Calculated properties

crystal, symmetry, system, functional, remark, result
Al2ScInN4, P3m1, biaxially strained by +1% in the (10-10) plane, GGA-PBE, -, cell volume per atom 13.1 Å³ per atom
AgSbCl4, C2/m, biaxially strained by +1% in the (100) plane, PBE+D3(BJ), doubtful, hole effective mass (harmonic mean over directions) 2.183 mₑ
VHf3Se8, -, "free-standing 2D crystal, ε_biax = +1.6% in plane", GGA-PBE, "doubtful: the average over energy may be far from the value at the Fermi level itself, and can even change the other way", electronic density of states near the Fermi level (within about 0.2 eV) 0.515 states/eV per atom
AlInPSb, Pmm2, -, r²SCAN, -, cell volume per atom 27.3 Å³ per atom